DFT results

Calculations on Ba2Co2Zn [R-3m, no. 166] with r²SCAN yield a density of 5.227 g/cm³, a mean distance to the nearest neighbour of 2.625 Å, a lattice constant a of 4.240 Å, a lattice constant c of 28.03 Å and a mean distance from the Co site to its 7 nearest neighbours of 2.525 Å.
Calculations on Hg3STe2 [Cmc2_1, no. 36] with GGA-PBEsol yield an elastic Debye temperature of 142.0 K.
Calculations on TiNiCuAl [F-43m] (-1% biaxial strain in the (001) plane) with HSE yield a density of states within about 0.2 eV of the Fermi level of 0.326 states/eV per atom, a mean Fermi velocity of 4.284 10⁵ m/s, an energy relative to the unstrained cell of 1.359 meV/atom and a mean in-plane stress, positive in tension of -1.666 GPa.
Calculations on Zn5S4Se [R3m, no. 160] with GGA-PBEsol yield a static dielectric constant of 9.
With SCAN0, we obtain for MgBeGe2P4 [I-4] (-1% biaxial strain in the (110) plane) a calculated band gap of 2.6 eV.
With r²SCAN+D3(BJ)+SOC, we obtain for ZnHgSn2As4 [I-4, no. 82] a volume of 26 Å³/atom.
With r²SCAN+D3(BJ), we obtain for HfSSe [P3m1, no. 156] (ε_biax = -1.5% in the (0001) plane) a strain normal to the (0001) plane of 0.638 %.
With PET-MAD-S 1.6 (machine-learned potential), we obtain for BaSr3Ni4Si4 [I4mm, no. 107] (at 1 GPa) a lowest optical phonon at the zone centre (negative if imaginary) of 80.55 cm⁻¹.
With r²SCAN, we obtain for TiNbRu6 [P4/mmm] a density of states within about 0.2 eV of the Fermi level of 1.142 states/eV per atom.
With HSE, we obtain for InAlS2 [C2/c] (on the lattice of InAlSe2) a calculated band gap of 1.3 eV.
With BEEF-vdW, we obtain for ScFeIn [I4mm] a magnetic moment of 0.4 μB/atom.
With PET-OMat-S (machine-learned potential), we obtain for SrZn3Al [I4mm, no. 107] a volume of 21 Å³/atom.